Crystal & Symmetry & Functional & Remark & Hole eff. mass (directional harmonic avg.) [m₀] \\
\hline
Cs2SiCl4Br2 & #139 & r2SCAN & doubtful & 1.681 \\